DFT results

PbSb2O6 (No. 166), 1.5 GPa by PBE => electron effective mass 2.97 m₀
WSnO4 (No. 52) by PBE => electron effective mass 2.63 m₀
h-BN (No. 194) by GFN1-xTB (tight binding) => electron effective mass 0.71 m₀
YAlGa2N4 (No. 160), constrained to the YScGa2N4 lattice by PBEsol => electron effective mass 0.29 m₀
SnGe4Si7 (Cm) by PBE (remark: doubtful: the gap is so narrow that the bands may be inverted) => electron effective mass 0.41 m₀
Li2Al2SiGe3O12 (P1) by PBE => electron effective mass 0.45 m₀
BaSb2Te4, nanosheet by r2SCAN => electron effective mass 0.13 m₀
wurtzite GaAs (P63mc) by PBEsol => electron effective mass 0.03 m₀; vs experimental value: GaAs (phase not stated): electron mass = 0.067 m_e (zone centre)
Mo4S7Se (P3m1), at 4 GPa by GFN1-xTB (tight binding) (remark: doubtful: it relaxed to a cell whose proportions differ from the given one's by over 8%) => electron effective mass 0.85 m₀
In2ScAlN4 (No. 8), uniaxial ε_[100] = +2%, ε_⊥ = 0 by AM05 => electron effective mass 0.19 m₀
InGe2TaO6 (No. 225) by LDA => electron effective mass 0.29 m₀
Sr2ZrHfO6 (No. 123), constrained to the Sr2ZrTiO6 lattice by PBE => electron effective mass 0.49 m₀
CdMgPF (No. 187) by LDA => electron effective mass 0.21 m₀
GaAlSbAs (No. 160) by MS2 => electron effective mass 0.23 m₀
NiTiO3 (R3c) by mBJ => electron effective mass 1.99 m₀
LiBSiS4 (No. 82) by PBEsol => electron effective mass 0.50 m₀